wurtzite GaN in P63mc, As on N's site next to Cd on Ga's site, charge 0, spin 1/2, about Cs symmetry, nucleus: Ga with 4 N at 1.91 to 1.97 Å, 3.31 Å from the atom with the most spin by PBEsol on HSE06 geometries => ⁶⁹Ga quadrupole coupling constant -9.88 MHz, Voronoi spin population of the atom 0.000 electrons
quartz (silicon(IV) oxide) in P3_221, Ga–As complex (Ga_Si–As_Si), charge +1, spin 1/2, about C1 symmetry, nucleus: Ga with 4 O at 1.75 to 1.94 Å, part of the defect, 1.94 Å from the atom with the most spin by r2SCAN on HSE06 geometries (remark: HSE06, which gave the structure, may spread the hole too far; the sign means little, as η is near 1) => ⁶⁹Ga quadrupole coupling constant -44.7 MHz
indium gallium zinc oxide in P2/m, W-for-Ga substitution (W_Ga), Ga and Zn ordered in rows, charge +2, spin 1/2, about Cs symmetry, nucleus: Ga with 5 O at 1.85 to 2.14 Å, 3.4 Å from the atom with the most spin, mean of 2 alike by DD-PBE0 on HSE06 geometries (remark: sensitive to the k-mesh) => ⁶⁹Ga quadrupole coupling constant 27.1 MHz, Voronoi spin population of the atom 0.002 electrons
β-Ga2O3 in C2/m, Li on Ga's site next to interstitial H, charge 0, spin 1/2, on the Ga site with 4 O at a mean 1.84 Å, about C1 symmetry, nucleus: Ga with 4 O at 1.83 to 1.86 Å, 3.28 Å from the atom with the most spin by PBEsol on HSE06 geometries (remark: the sign means little, as η is near 1) => ⁶⁹Ga quadrupole coupling constant 15.6 MHz
monoclinic ZrO2 in P21/c, Ga on Zr's site next to Ti on Zr's site, charge 0, spin 1/2, about C1 symmetry, nucleus: Ga with 4 O at 1.90 to 1.99 Å, part of the defect, 2.61 Å from the atom with the most spin by r2SCAN on HSE06 geometries (remark: a lower, rearranged state exists) => ⁶⁹Ga quadrupole coupling constant 25.5 MHz, Voronoi spin population of the atom -0.004 electrons